Computed values

HSE06 gives an N vacancy near the interface of Si₃N₄ on the polar faces of Al₀.₂₅Ga₀.₇₅N (3.4 Å into the amorphous Si3N4 from interface 1, the metal face, (0001), of Al0.25Ga0.75N against Si3N4, at a site bonded to 3 Si) (remark: one site in one model; includes a wider rearrangement of the stack; this method missed its lab check; includes rebonding) a vertical CTL from q = 0 to q = +1 with respect to the Al₀.₂₅Ga₀.₇₅N VBM of 1.00 eV, a Franck-Condon shift in the final state of the 0 → +1 charge transition of 1.90 eV and a 1D configuration coordinate offset ΔQ, charge states +1/0 of 12.8 amu^½ Å.
HSE06 gives oxygen vacancy (V_O) in the vicinity of the Al₂O₃/Al₀.₂₅Ga₀.₇₅N(0001) interface (1.1 Å deep in a-Al₂O₃ on N-face Al₀.₂₅Ga₀.₇₅N (0001̄), interface 2, 3 Al neighbours) (remark: one site in one model; one charge is only metastable; the glass itself may hold the carrier; the defect moves or rebonds away from this site; not converged with the cell's size; this method missed its lab check) a vertical CTL from q = -2 to q = -1 with respect to the Al₀.₂₅Ga₀.₇₅N VBM of 3.60 eV, a Franck-Condon shift in the final state of the -2 → -1 charge transition of 0.74 eV and a 1D configuration coordinate offset ΔQ, charge states -1/-2 of 3.1 amu^½ Å.